free-standing HfO$_2$ slab (parent phase: monoclinic P21/c, orientation: ($\bar{1}$11), cation layers: 5), bare | r2SCAN+rVV10 (remark: not checked against measurements) | mean cation Bader charge in cation layer 1 (counted from the surface, mean of both faces): 2.62 e | mean cation Bader charge in cation layer 2 (counted from the surface, mean of both faces): 2.66 e | mean cation Bader charge in cation layer 3 (counted from the surface, mean of both faces): 2.66 e
free-standing ZrO$_2$ slab (parent phase: monoclinic P21/c, orientation: (111), cation layers: 4), bare | r2SCAN+rVV10 (remark: not checked against measurements) | mean cation Bader charge in cation layer 1 (counted from the surface, mean of both faces): 2.63 e | mean cation Bader charge in cation layer 2 (counted from the surface, mean of both faces): 2.67 e
freestanding (001)-oriented Hf$_{0.5}$Zr$_{0.5}$O$_2$ thin film 6 cation layers thick, cut from the ferroelectric orthorhombic Pca2_1 phase, polar axis c, Hf and Zr in alternate planes, with 2 × (O added as a peroxide) on each face per 26 Å² cell, faces named by its polarization as cut | r2SCAN+rVV10 (remark: not checked against measurements; the film left that phase as it relaxed, and what it became depends on the search) | mean cation Bader charge in cation layer 1 (counted from the polarization's positive face): 2.63 e | mean cation Bader charge in cation layer 2 (counted from the polarization's positive face): 2.67 e | mean cation Bader charge in cation layer 3 (counted from the polarization's positive face): 2.66 e | mean cation Bader charge in cation layer 4 (counted from the polarization's positive face): 2.66 e | mean cation Bader charge in cation layer 5 (counted from the polarization's positive face): 2.66 e | mean cation Bader charge in cation layer 6 (counted from the polarization's positive face): 2.61 e